According to r2SCAN+rVV10, the (114) surface of Mg2HgZnSe4 in I-42m has a surface energy of 0.60 J/m2. According to DFT (r2SCAN), the (0001) surface of TaGeSi in P3$_2$12, trigonal has a surface energy of 2.15 J/m2. At the r2SCAN+rVV10 level, the (301) surface of CuSbSe in Pnma shows a surface energy of 0.47 J/m2. At the DFT (r2SCAN) level, the (121) surface of Ba$_3$SiO in Pnma, orthorhombic (remark: perhaps lowered by a distortion) shows a surface energy of 0.49 J/m2. According to r2SCAN+rVV10, the (11-1) surface of Pb5Bi4 in C2/m has a surface energy of 0.44 J/m2. At the DFT (r2SCAN) level, the (11$\bar{2}$0) surface of Al$_3$SiCN$_3$ in P3m1, trigonal shows a surface energy of 2.58 J/m2. According to DFT (r2SCAN), the (112) surface of BeCoTa$_4$ in P4/mcc, tetragonal (spin polarization neglected) has a surface energy of 2.99 J/m2. According to DFT (r2SCAN), the (100) surface of NiZrHfP in P2$_1$/m, monoclinic (spin polarization neglected) has a surface energy of 2.09 J/m2. At the DFT (r2SCAN) level, the (010) surface of Ta11WSi24 in C2 shows a surface energy of 2.42 J/m2. At the DFT (r2SCAN) level, the (30$\bar{1}$) surface of Co$_3$Se$_4$ in C2/m, monoclinic shows a surface energy of 0.52 J/m2. According to DFT (r2SCAN), the (311) surface of Rh$_2$InS$_4$ in Fd$\bar{3}$m, cubic has a surface energy of 0.69 J/m2. According to DFT (r2SCAN), the (001) surface of TcW$_8$Sn$_7$O$_{32}$ in C2, monoclinic has a surface energy of 0.47 J/m2. At the DFT (r2SCAN) level, the (123) surface of Be$_2$GeSiP$_4$ in I$\bar{4}$, tetragonal (remark: may be polar) shows a surface energy of 1.34 J/m2. According to DFT (r2SCAN), the (211) surface of ZnGeTeO$_6$ in P4$_2$nm, tetragonal (remark: may be polar) has a surface energy of 1.35 J/m2. At the DFT (r2SCAN) level, the (101) surface of Zr$_2$Ba$_3$S$_7$ in I4/mmm, tetragonal shows a surface energy of 0.52 J/m2. According to r2SCAN+rVV10, the (210) surface of Zn2Ge2SbAs3 in C2 has a surface energy of 0.82 J/m2. At the r2SCAN+rVV10 level, the (111) surface of K$_3$BP$_2$ in C2/c, monoclinic shows a surface energy of 0.34 J/m2. According to DFT (r2SCAN), the (11-20) surface of Pd20Te7 in R-3 has a surface energy of 0.78 J/m2. According to DFT (r2SCAN), the (101) surface of Hf15ZrC8N8 in P1 has a surface energy of 2.73 J/m2. According to DFT (r2SCAN), the (100) surface of PdHg$_7$Rb$_{16}$F$_{32}$ in P4/mmm, tetragonal has a surface energy of 0.25 J/m2. At the r2SCAN+rVV10 level, the (101) surface of PbLiI$_3$ in P2$_1$/m, monoclinic shows a surface energy of 0.18 J/m2. At the DFT-PBEsol level, the (212) surface of Nb2OsB2 in P4/mnc shows a surface energy of 3.09 J/m2. According to DFT (r2SCAN), the (11$\bar{2}$1) surface of Pd$_5$Mn in P$\bar{6}$2m, hexagonal has a surface energy of 1.61 J/m2. According to DFT (r2SCAN), the (041) surface of Mg3RhSn in Cmcm has a surface energy of 0.99 J/m2.